Computed values

ZrNb5Ir2 [P-4m2] by PET-MAD-S 1.6 (machine-learned potential) → E_f -0.45 eV per atom
TaNb3Ru4 [P4/mmm] by PET-OMAD-S (machine-learned potential) (remark: without LO-TO splitting) → highest Γ-point phonon frequency 235 cm^-1
Si6C [R3m], aluminum substituting for carbon (site 1 of 2), 1 of 8 replaced by SevenNet-l3i5 (machine-learned potential) → energy of substitution -0.80 eV
LuTeH(11-20) surface [P-6m2], 9.6 Å slab by HISS → electron affinity (EA) 3.11 eV
Rb2TaCl6(111) surface [Fm-3m], 17.2 Å slab by LDA (remark: doubtful: it includes the strain energy of another functional's geometry) → surface energy per unit area 0.19 J m-2
RhNi3Al4 [P4/mmm] by r2SCAN → volume per atom 12.1 Å³ per atom
Cs3IrF6(010) surface [C2/m], 12.8 Å slab by HSEsol+SOC → IP 4.31 eV
HfNiCuIn [F-43m] by OFR2 → DOS within ~0.4 eV of EF 0.435 states/eV per atom
HfTaSSe3 [P3m1], neutral hafnium vacancy, vs. pure elements, 24 atoms/cell by r2SCAN (remark: doubtful: it includes the strain energy of another functional's geometry) → defect formation energy 7.13 eV
ZnAlAsS [R3m], (11-20) surface, 9.8 Å film by HSE06 → surface energy per unit area 0.61 J m-2
Mg23MnB8N24 [I4mm] by PBEsol → largest atomic spin magnetic moment 3.649 μB
WMo2Se2Te4 [P3m1], phosphorus substituting for tellurium (site 2 of 4), 1 of 28 replaced by rVV10 → net spin magnetisation per cell 1 μB, largest atomic spin magnetic moment 0.199 μB
beta-Ti3Au [Pm-3n], platinum substituting for titanium, 1 of 24 replaced by HISS → DOS within ~0.4 eV of EF 0.503 states/eV per atom
Ir3Ge [I4/mcm] by BLYP → DOS within ~0.4 eV of EF 0.654 states/eV per atom
bcc Cr by r2SCAN → lattice parameter along the a axis 2.830 angstrom [measured: a = 2.884 Å (bcc, 298 K)]
BaPbCa2SbBiS [I4mm] by PBEsol (remark: doubtful: the cell and its end members may not have kept one structure) → mixing energy relative to Ba2Ca2SbBiS and Pb2Ca2SbBiS in the I4mm structure -14.45 meV atom⁻¹